- ordered BeSiSb0.5As1.5 (C2): GW (G0W0@r2SCAN) median optical transition energy E_med 4.942 eV